Computed values

monoclinic HfO<sub>2</sub>, W<sub>Hf</sub>-Y<sub>Hf</sub> pair, charge 0, spin 1/2, about C1 symmetry, nucleus: O with 1 W at 2.11 Å and 3 Hf at 2.17 to 2.27 Å, 2.11 Å from the atom with the most spin by DFT-HSE06 => isotropic ¹⁷O hyperfine coupling a -0.31 MHz, axial ¹⁷O hyperfine coupling b (A∥ = a + 2b) -4.86 MHz, quadrupole coupling eQVzz/h of ¹⁷O -2.40 MHz, field-gradient asymmetry η 0.26, net spin on the atom (in its Voronoi cell) 0.036 electrons, net p spin on the atom (in its PAW sphere) 0.011 electrons